Calculations on (cyclopentadienyl)tris(dimethylamido)hafnium adsorbed on OH-terminated wurtzite ZnO(0001) with a bridging hydroxyl density of 5.6 nm⁻² (1.08 nm² supercell) with r2SCAN+rVV10 (remark: a lower, reacted state exists; includes a rearrangement of the surface; the adsorbed molecule has a nearly broken bond; the polar slab has an unscreened field) yield a change in surface dipole moment per simulation cell upon adsorption (positive when its positive end faces outward) of -1.00 e Å, a ΔE_ZPE of adsorption of 0.14 eV and a harmonic adsorption entropy at 250 °C and 1 bar of -288 J/(mol K). With r2SCAN+rVV10, we obtain for (1-ethyl-1,4-cyclohexadiene)(ethylbenzene)ruthenium adsorbed on a-Al2O3 (F coverage: 7.2 nm⁻²) (1.11 nm² supercell) (remark: one patch of a glass that a learned potential made; the slab has a lower form) a change in surface dipole moment per simulation cell upon adsorption (positive when its positive end faces outward) of 1.19 e Å, a ΔE_ZPE of adsorption of 0.04 eV and a harmonic adsorption entropy at 250 °C and 1 bar of -211 J/(mol K). Calculations on MoF6 adsorbed on bare Ru(10-10) (0.92 nm² cell) with r2SCAN+rVV10 (remark: r2SCAN+rVV10's magnetism here may be an artefact) yield a change in surface dipole moment per simulation cell upon adsorption (positive when its positive end faces outward) of -0.74 e Å, an adsorption-induced change in work function, ΔW of 1.47 eV, a ΔE_ZPE of adsorption of 0.01 eV and a harmonic adsorption entropy at 250 °C and 1 bar of -184 J/(mol K). With r2SCAN+rVV10, we obtain for H2 adsorbed on Cu2O(100) with 5.6 bridging OH per nm² (a model of copper's native oxide), carrying the product of O-H* + MoOF4 → O-MoOF3* + HF (1.43 nm² cell) (remark: the precursor's own reaction is doubtful) a change in surface dipole moment per simulation cell upon adsorption (positive when its positive end faces outward) of 0.01 e Å, a ΔE_ZPE of adsorption of 0.05 eV and a harmonic adsorption entropy at 250 °C and 1 bar of -71 J/(mol K). With r2SCAN+rVV10, we obtain for tetrakis(tert-butoxo)hafnium adsorbed on hydrogen-terminated 4H-SiC(0001) surface with one H bonded to each topmost Si (1.56 nm² supercell) (remark: on the hexagonally stacked one of this polytype's two terraces) a change in surface dipole moment per simulation cell upon adsorption (positive when its positive end faces outward) of 0.02 e Å, a ΔE_ZPE of adsorption of 0.01 eV and a harmonic adsorption entropy at 250 °C and 1 bar of -211 J/(mol K). With r2SCAN+rVV10, we obtain for bis(cyclopentadienyl)ruthenium adsorbed on Cl/Si(100)-(2×1) at one Cl per dimer atom (1.18 nm² supercell) a change in surface dipole moment per simulation cell upon adsorption (positive when its positive end faces outward) of 0.15 e Å, a ΔE_ZPE of adsorption of 0.03 eV and a harmonic adsorption entropy at 250 °C and 1 bar of -162 J/(mol K). With r2SCAN+rVV10, we obtain for tris(acetylacetonato)ruthenium adsorbed on bare cubic TaN(100), distorted (1.54 nm² supercell) (remark: crowded by its periodic images; the adsorbed molecule has a nearly broken bond; the ideal slab's distortion is peculiar to this cell) a change in surface dipole moment per simulation cell upon adsorption (positive when its positive end faces outward) of 0.17 e Å, an adsorption-induced change in work function, ΔW of -0.40 eV, a ΔE_ZPE of adsorption of 0.00 eV and a harmonic adsorption entropy at 250 °C and 1 bar of -331 J/(mol K). With r2SCAN+rVV10, we obtain for H2O adsorbed on a full inhibitor layer of benzenethiol (bound by PhSH → C6H5S* + ½ H2; 5.4 per nm²) on Cu (111), bare (1.48 nm² supercell) (remark: includes a rearrangement of the surface) a change in surface dipole moment per simulation cell upon adsorption (positive when its positive end faces outward) of 0.04 e Å, an adsorption-induced change in work function, ΔW of -0.06 eV, a ΔE_ZPE of adsorption of 0.10 eV and a harmonic adsorption entropy at 250 °C and 1 bar of -150 J/(mol K). Calculations on H2O adsorbed on a full inhibitor layer of CF3COOH (bound by CF3COOH + OH* → C2O2F3* + H2O; 3.4 per nm²) on a-SiO2 with a surface OH coverage of 4.1 per nm² (1.45 nm² supercell) with r2SCAN+rVV10 (remark: one patch of a glass that a learned potential made; the slab has a lower form) yield a change in surface dipole moment per simulation cell upon adsorption (positive when its positive end faces outward) of 0.02 e Å, a ΔE_ZPE of adsorption of 0.10 eV and a harmonic adsorption entropy at 250 °C and 1 bar of -142 J/(mol K). Calculations on tris(acetylacetonato)rhodium adsorbed on a-Si3N4 slab terminated by NH2 (4.3 nm⁻²) and NH (4.3 nm⁻²) (2.33 nm² supercell) with r2SCAN+rVV10 (remark: one patch of a glass that a learned potential made; the slab has a lower form) yield a change in surface dipole moment per simulation cell upon adsorption (positive when its positive end faces outward) of -0.11 e Å, a ΔE_ZPE of adsorption of 0.04 eV and a harmonic adsorption entropy at 250 °C and 1 bar of -220 J/(mol K). With r2SCAN+rVV10, we obtain for H2 adsorbed on a full inhibitor layer of (dimethylamino)trimethylsilane (bound by SiMe3(NMe2) → SiC5H14N* + ½ H2; 2.0 per nm²) on W (110), bare (1.48 nm² supercell) a change in surface dipole moment per simulation cell upon adsorption (positive when its positive end faces outward) of 0.00 e Å, an adsorption-induced change in work function, ΔW of 0.01 eV, a ΔE_ZPE of adsorption of 0.03 eV and a harmonic adsorption entropy at 250 °C and 1 bar of -50 J/(mol K). With r2SCAN+rVV10, we obtain for H2 adsorbed on a full inhibitor layer of trimethoxy(propyl)silane (bound by Si(nPr)(OMe)3 → SiC5H13O2* + CH2O* + ½ H2; 2.0 per nm²) on Mo (110), bare (1.54 nm² supercell) a change in surface dipole moment per simulation cell upon adsorption (positive when its positive end faces outward) of 0.00 e Å, an adsorption-induced change in work function, ΔW of 0.00 eV, a ΔE_ZPE of adsorption of 0.02 eV and a harmonic adsorption entropy at 250 °C and 1 bar of -44 J/(mol K). Calculations on MoF6 adsorbed on hydroxylated (0001) surface of hexagonal La2O3 with 10.0 OH groups per nm² (1.20 nm² supercell) with r2SCAN+rVV10 (remark: includes a surface proton's move; the slab has a lower form; the surface has many forms, and lower ones may exist) yield a change in surface dipole moment per simulation cell upon adsorption (positive when its positive end faces outward) of -0.95 e Å, a ΔE_ZPE of adsorption of 0.12 eV and a harmonic adsorption entropy at 250 °C and 1 bar of -208 J/(mol K). Calculations on H2 adsorbed on amorphous Ta2O5 with adsorbed O-Mo(PhEt)(PhEt·H)* (OH density 4.7 per nm²) from the addition of bis(ethylbenzene)molybdenum to O-H* with no gas-phase byproduct (1.27 nm² supercell) with r2SCAN+rVV10 (remark: includes a rearrangement of the surface; one patch of a glass that a learned potential made; the precursor's own reaction is doubtful; the slab has a lower form) yield a change in surface dipole moment per simulation cell upon adsorption (positive when its positive end faces outward) of 0.32 e Å, a ΔE_ZPE of adsorption of 0.06 eV and a harmonic adsorption entropy at 250 °C and 1 bar of -77 J/(mol K). With r2SCAN+rVV10, we obtain for H2 adsorbed on AlN(0001), with NH2 on three in four of the top Al atoms and NH3 on the rest, carrying the product of Mo(PhEt)2 → Mo(PhEt)* + PhEt (1.00 nm² supercell) (remark: its electronic state is in doubt; the polar slab has an unscreened field; the precursor's own reaction is doubtful) a change in surface dipole moment per simulation cell upon adsorption (positive when its positive end faces outward) of 0.01 e Å, a ΔE_ZPE of adsorption of 0.04 eV and a harmonic adsorption entropy at 250 °C and 1 bar of -58 J/(mol K). Calculations on trihydrido(trimethylamine)aluminium adsorbed on clean (100) surface of TiN (1.16 nm² supercell) with r2SCAN+rVV10 (remark: its electronic state is in doubt) yield a change in surface dipole moment per simulation cell upon adsorption (positive when its positive end faces outward) of 0.49 e Å, an adsorption-induced change in work function, ΔW of -0.79 eV, a ΔE_ZPE of adsorption of 0.09 eV and a harmonic adsorption entropy at 250 °C and 1 bar of -184 J/(mol K).